Calculated properties

[GGA-PBEsol] tetragonal HfTeF₂ (space group P4/mmm), -1% (001) biaxial strain (remark: without LO-TO splitting): highest Γ-point phonon frequency = 493 1/cm
[r²SCAN] MnIn2O4 (space group Fd-3m) (remark: without LO-TO splitting): highest Γ-point phonon frequency = 582 1/cm
[MACE-MPA-0 (machine-learned potential)] Zr3Si3N8 (space group Imm2) (remark: without LO-TO splitting): highest Γ-point phonon frequency = 755 1/cm
[PET-OMAD-S (machine-learned potential)] Sn2GeSi (space group P3m1), +1.5% biaxial strain in the (0001) plane (remark: without LO-TO splitting): highest Γ-point phonon frequency = 317 1/cm
[GGA-PBEsol] Mg6SeTe5 (space group Cmmm) (remark: without LO-TO splitting): highest Γ-point phonon frequency = 220 1/cm
[MACE-MPA-0 (machine-learned potential)] tetragonal Mg₂SnCdSe₄ (space group P4/mmm) (remark: without LO-TO splitting): highest Γ-point phonon frequency = 200 1/cm
[MACE-MPA-0 (machine-learned potential)] rhombohedral Sn₂SO₃ (space group R3̄m) (remark: without LO-TO splitting): highest Γ-point phonon frequency = 489 1/cm
[r²SCAN] orthorhombic GaAl₂Sb₃ (space group Imm2) (remark: without LO-TO splitting): highest Γ-point phonon frequency = 316 1/cm
[r²SCAN] tetragonal LaScPb (space group I4/mmm) (remark: without LO-TO splitting): highest Γ-point phonon frequency = 201 1/cm
[MACE-MPA-0+D3(BJ) (machine-learned potential)] rhombohedral PbAl₂HfO₆ (space group R32) (remark: without LO-TO splitting): highest Γ-point phonon frequency = 772 1/cm
[rigid-ion Morse (force field)] tetragonal MgZnO₂ (space group P4̄m2), -0.5% (001) biaxial strain (remark: without LO-TO splitting): highest Γ-point phonon frequency = 612 1/cm
[GGA-PBEsol] Zn2Cd2Se3Te (space group P3m1) (remark: without LO-TO splitting): highest Γ-point phonon frequency = 224 1/cm
[PET-OMat-S (machine-learned potential)] monoclinic Hf₃TeSSe₄ (space group Cm) (remark: doubtful: it relaxed to a cell whose proportions differ from the given one's by over 8%; without LO-TO splitting): highest Γ-point phonon frequency = 277 1/cm
[PET-MAD-S 1.6 (machine-learned potential)] trigonal Al₆N₂As₃Sb (space group P3m1) (remark: without LO-TO splitting): highest Γ-point phonon frequency = 726 1/cm
[PBE+D3(BJ)] hexagonal WMoS₂Se₂ (space group P6̄m2) (remark: without LO-TO splitting): highest Γ-point phonon frequency = 455 1/cm
[PET-MAD-S 1.6 (machine-learned potential)] AlB2-type YB2 (space group P6/mmm) (remark: without LO-TO splitting): highest Γ-point phonon frequency = 584 1/cm